Calculated properties

Formula  System  Functional  Remark  Result
Si  interstitial Au, net charge +1 per defect, number density 1 x 10^20/cm^3, scattering by free charge carriers excluded  HSE06 (partly with r2SCAN force constants) + T-matrix and Boltzmann transport  the same calculation in r2SCAN missed its lab check on dopants that give free carriers; from a small supercell, whose images affect the defect strongly; rough, as an atom is too loosely held to be harmonic  reduction in lattice thermal conductivity at 300 K 72 %; additional thermal resistivity at 300 K 15 m K/kW
otherwise hydrogen-terminated Si(110) surface  reaction SiH2Cl* + H* → SiH2* + HCl(g) (elimination from an adsorbed fragment; the group's Cl leaves with the other site's H) at two bonded surface atoms (Ge-SiH2Cl and Ge-H), 1.25 nm² supercell  RPBE//r2SCAN+rVV10  not checked against measurements; no saddle was found; the path's product lies well above the lowest  activation energy barrier (E$_{a}$) 2.25 eV